First-principles data

1. monoclinic YGa3Al2N6 (Cm, no. 8): rev-vdW-DF2 theoretical band gap 1.91 eV
2. tetragonal Zn4ZrP2As2 (P4/mmm, no. 123), (001) plane strained biaxially by +2%: GGA-PBE theoretical band gap 0.00 eV
3. cubic LiSnBi (F-43m, no. 216): HSE theoretical band gap 0.00 eV
4. rhombohedral ScInGa2O6 (R3, no. 146): GLLB-SC theoretical band gap 5.04 eV